Calculated properties

CH2CH2OH adsorbed on Ir(111) precovered with 1.9 hfac per nm² (1.61 nm² cell, hfac: hexafluoroacetylacetonate) was studied in RPBE//rev-vdW-DF2 (remark: the same calculation in rev-vdW-DF2 missed its lab check on clean surfaces; the clean surface's cell may differ in width), where its adsorption energy difference from the bare surface (positive if weaker) equals 0.88 eV. Within r²SCAN+rVV10//rev-vdW-DF2, Al adatom on the Rh(211) surface with an initial Al areal density of 5.6 nm⁻² (surface cell area 1.78 nm²) (remark: the same calculation in rev-vdW-DF2 missed its lab check on clean surfaces; the slab's lower magnetic state isn't used; the clean surface's cell may differ in width) is found to have an adsorption energy difference from the bare surface (positive if weaker) of 0.76 eV.